Calculated properties

crystal  space group  method  result
V4Fe4Ir5  I4/m, No. 87  SevenNet-l3i5 (machine-learned potential)  lowest Γ-point phonon frequency excluding acoustic modes (imaginary reported as negative) 60.47 1/cm
ScZn2  P6/mmm  PBEsol  lowest Γ-point phonon frequency excluding acoustic modes (imaginary reported as negative) 115.5 1/cm
Ti3ZnAl2  P4/mmm, No. 123  PBEsol  lowest Γ-point phonon frequency excluding acoustic modes (imaginary reported as negative) 121.4 1/cm
ordered Mg0.5Hg0.5Te  Pmn21, No. 31  PBEsol  lowest Γ-point phonon frequency excluding acoustic modes (imaginary reported as negative) 21.85 1/cm
V2MoPd  P4/mmm, No. 123  PET-OMAD-S (machine-learned potential)  lowest Γ-point phonon frequency excluding acoustic modes (imaginary reported as negative) 133.4 1/cm
Ga2MnWO8  Cmmm, No. 65  MACE-MPA-0 (machine-learned potential)  lowest Γ-point phonon frequency excluding acoustic modes (imaginary reported as negative) 119.6 1/cm
Mg2Cd3S3Te2  R3m  SevenNet-l3i5 (machine-learned potential)  lowest Γ-point phonon frequency excluding acoustic modes (imaginary reported as negative) 27.12 1/cm
TiRuFeAl  F-43m, No. 216  r²SCAN  lowest Γ-point phonon frequency excluding acoustic modes (imaginary reported as negative) 112.4 1/cm
ordered Mg2.5Zn0.5Ga2  P4/mmm, No. 123  PBEsol  lowest Γ-point phonon frequency excluding acoustic modes (imaginary reported as negative) 47.43 1/cm
CoCuSn6  R-3, No. 148  PBEsol  lowest Γ-point phonon frequency excluding acoustic modes (imaginary reported as negative) 33.65 1/cm
Cs2OsCl6  Fm-3m  PBEsol  lowest Γ-point phonon frequency excluding acoustic modes (imaginary reported as negative) 50.14 1/cm
Tl2ZnSiTe4  I-42m  PBEsol  lowest Γ-point phonon frequency excluding acoustic modes (imaginary reported as negative) 24.86 1/cm
In2Ga2BAs5  R3m  PBEsol  lowest Γ-point phonon frequency excluding acoustic modes (imaginary reported as negative) 35.08 1/cm
ordered Hg0.4Zn0.6Se0.6Te0.4  Cm, No. 8  Stillinger-Weber (force field)  lowest Γ-point phonon frequency excluding acoustic modes (imaginary reported as negative) 48.93 1/cm
CsY2TlSe4  P-6m2, No. 187  PBEsol  lowest Γ-point phonon frequency excluding acoustic modes (imaginary reported as negative) 37.47 1/cm; average high-frequency dielectric constant 7.003; long-wavelength refractive index n∞ averaged over polarisation directions 2.646; birefringence (ne − no) -0.089
Pt2NiAg  P4/mmm, No. 123  MACE-MPA-0 (machine-learned potential)  lowest Γ-point phonon frequency excluding acoustic modes (imaginary reported as negative) 68.45 1/cm